First-principles data

* Ga7P4As2Sb (space group R3m): DFT-PBEsol (remark: without LO-TO splitting) ω_max(Γ) 367 cm-1
* ordered Ba0.5Sr0.5Al2S2Se2 (space group C222), 2 GPa: DFT-r2SCAN (remark: without LO-TO splitting) ω_max(Γ) 496 cm-1
* RbBaAs (space group P4/nmm): DFT-r2SCAN (remark: without LO-TO splitting) ω_max(Γ) 122 cm-1
* Sc3In2GaN6 (space group P3m1): DFT-r2SCAN (remark: without LO-TO splitting) ω_max(Γ) 682 cm-1
* barium silver tin sulfide (BaAg2SnS4) (space group I222), -3.6% strain along the [010] axis, no transverse cell relaxation: MACE-MPA-0 (machine-learned potential) (remark: without LO-TO splitting) ω_max(Γ) 330 cm-1
* scandium bismuth sulfide (ScBiS3) (space group R3c), +1.6% strain along the [1-100] axis, no transverse cell relaxation: DFT-PBEsol (remark: without LO-TO splitting) ω_max(Γ) 329 cm-1
* AgCuCdSiTe4 (space group I-4), (110) in-plane biaxial strain of -1%: SevenNet-l3i5 (machine-learned potential) (remark: without LO-TO splitting) ω_max(Γ) 327 cm-1
* Mn3Pb intermetallic (space group P63/mmc): DFT-r2SCAN (remark: without LO-TO splitting) ω_max(Γ) 209 cm-1
* B4PAsSb2 (space group R3m): N12 (remark: without LO-TO splitting) ω_max(Γ) 756 cm-1
* Mn2F3I (space group Cm): r²SCAN+D3(BJ) (remark: not the ground state; without LO-TO splitting) ω_max(Γ) 480 cm-1
* V5Ga intermetallic (space group Cmmm): DFT-r2SCAN (remark: without LO-TO splitting) ω_max(Γ) 319 cm-1
* BaLuO6I (space group P312), (0001) in-plane biaxial strain of +3%: DFT-PBEsol (remark: without LO-TO splitting) ω_max(Γ) 650 cm-1
* A15 V3Pt (space group Pm-3n), +2.4% biaxial (001) strain at constant perpendicular cell length: MEAM (force field) (remark: without LO-TO splitting) ω_max(Γ) 245 cm-1
* CsSbS2 (space group R-3m): MACE-MPA-0 (machine-learned potential) (remark: without LO-TO splitting) ω_max(Γ) 226 cm-1
* BaNiSn2 intermetallic (space group R-3m): DFT-r2SCAN (remark: without LO-TO splitting) ω_max(Γ) 179 cm-1
* CaZnGa2Al (space group I-4m2): DFT-HSE06 (remark: without LO-TO splitting) ω_max(Γ) 273 cm-1